Computed values

| Formula | System | Method | net Bader charge of one hafnium atom located 3.1 Å from the centre of the defect [e] | Average partial charge from Bader analysis of 2 oxygen atoms 3.2 Å away from the defect center [e] | net Bader charge of one hafnium atom located 3.3 Å from the centre of the defect [e] | net Bader charge of one oxygen atom located 3.4 Å from the centre of the defect [e] | net Bader charge of one hafnium atom located 3.5 Å from the centre of the defect [e] | net Bader charge of one oxygen atom located 3.6 Å from the centre of the defect [e] |
|---|---|---|---|---|---|---|---|---|
| m-HfO2 | copper–calcium complex (Cu(i)–Ca(Hf)), q = -3 | DFT-r2SCAN | 2.46 | -1.32 | 2.61 | -1.36 | 2.45 | -1.35 |